Computed values

Task: estimate the SevenNet-l3i5 (machine-learned potential) result for S substituting for As (site 2 of 4) in Ge3As4 (space group P31c) (1 in 16).
Answer: ΔE_sub -0.37 eV

Task: estimate the PET-OMat-S (machine-learned potential) result for Sb on the Si site in ordered Si0.5Ge0.5 (space group P3m1, trigonal) (on 1 of 18 sublattice sites).
Answer: ΔE_sub 0.61 eV

Task: estimate the r²SCAN result for In on the Sn site (site 2 of 2) in SnGe2 (space group P3m1, trigonal) (on 1 of 8 sublattice sites) (remark: doubtful: it includes the strain energy of another functional's geometry).
Answer: ΔE_sub 0.19 eV

Q: What does SevenNet-l3i5 (machine-learned potential) give for Cl on the O site in ordered Mg0.5Zn0.5O (space group R-3m, rhombohedral) (+2.4% biaxial strain in the (0001) plane (cubic {111}), 1 in 14 substituted)?
A: The ΔE_sub is 4.00 eV.

Q: What does r2SCAN+rVV10 give for Te substituting for As in In3AsSb2 (space group Cm) (1 in 5) (remark: doubtful)?
A: The ΔE_sub is 0.11 eV.

Q: What does LAK give for Ni on the Pt site (site 1 of 3) in Pt3Al (space group P4/mbm, tetragonal) (on 1 of 24 sublattice sites) (remark: doubtful: it includes the strain energy of another functional's geometry)?
A: The ΔE_sub is 0.15 eV.

Task: estimate the r2SCAN+D3(BJ)-ATM result for P on the As site (site 1 of 4) in NbMo3As4 (space group Pm, monoclinic) (-1% biaxial strain in the (001) plane (indexed on the ordered cell), 1 in 16) (remark: doubtful: it includes the strain energy of another functional's geometry).
Answer: ΔE_sub -0.69 eV

Q: What does r2SCAN+D3(BJ) give for Bi substituting for Te in TlGaSeTe (space group R3m) (1 in 7) (remark: doubtful)?
A: The ΔE_sub is 1.08 eV.

Q: What does SevenNet-l3i5+D3(BJ) (machine-learned potential) give for S on the P site in GaAlPSb (space group R3m, rhombohedral) (on 1 of 7 sublattice sites)?
A: The ΔE_sub is -0.26 eV.

Q: What does r²SCAN give for H on the N site (site 1 of 2) in Hf2CN (space group P2/m, monoclinic) (on 1 of 6 sublattice sites)?
A: The ΔE_sub is 3.40 eV.

Q: What does PET-OMat-S (machine-learned potential) give for Ge on the Ga site in ordered Ga0.5Al0.5Sb (space group R3m, rhombohedral) (on 1 of 7 sublattice sites)?
A: The ΔE_sub is 0.76 eV.

Q: What does PBE+D3 give for Ge on the Ga site (site 5 of 5) in InGa5P2As4 (space group P3m1, trigonal) (on 1 of 15 sublattice sites) (remark: doubtful: it includes the strain energy of another functional's geometry)?
A: The ΔE_sub is 1.24 eV.